{"formula": "WMoO4", "sg": "Cmmm, #65", "case": "temperature: 300", "xc": "Boltzmann equation in r2SCAN+U", "mean width of the phonons, as a share of their frequency, at 300 K by the Boltzmann equation in r2SCAN+U [%]": 0.85, "share of the lattice thermal conductivity that is tunnelling between modes at 300 K by the Boltzmann equation in r2SCAN+U [%]": 0.56}
{"formula": "AlMoO3", "sg": "R3m, #160", "case": "temperature: 300", "xc": "Boltzmann equation in r2SCAN+U", "mean width of the phonons, as a share of their frequency, at 300 K by the Boltzmann equation in r2SCAN+U [%]": 0.53, "share of the lattice thermal conductivity that is tunnelling between modes at 300 K by the Boltzmann equation in r2SCAN+U [%]": 0.42}